First-principles data

AcNiSn (Pnma) | DFT (r2SCAN) | density: 9.21 g/cm³ | energy above competing phases: 65 meV/atom | cohesive energy: 4.34 eV/atom | states at Fermi level: 0.76 per eV per atom
ilmenite sodium antimonate (R-3) | DFT (r2SCAN) | density: 4.94 g/cm³ | energy above competing phases: -86 meV/atom | cohesive energy: 4.22 eV/atom [measured: density 4.95 g/cm³ (brizziite, calculated from X-ray cell)]
pyrargyrite (silver thioantimonite) | r2SCAN+rVV10 | density: 5.85 g/cm³ | energy above competing phases: 15 meV/atom | cohesive energy: 3.26 eV/atom [measured: density 5.8 g/cm³ (pyrargyrite, specific gravity)]
Na2Mg5InSn2 (P63/mmc) | DFT (r2SCAN) | density: 3.16 g/cm³ | energy above competing phases: 104 meV/atom | cohesive energy: 2.09 eV/atom | states at Fermi level: 0.30 per eV per atom